Simulation summary

formula	system	functional	remark	transition level below conduction band (0/-2) [eV]	transition level below conduction band (-1/-2) [eV]
interstitial O₂ molecule in 3:1:2 amorphous In-Ga-Zn oxide (ratio In:Ga:Zn)	site bordering a void, geometry at charge 0: spin-triplet O₂, both O atoms without metal bonds	DFT (r2SCAN)	a learned potential made the glass; not checked against measurements, and a related check on crystals missed; one site in one model; in a larger cell the conduction band may take its electrons	-0.11	-0.32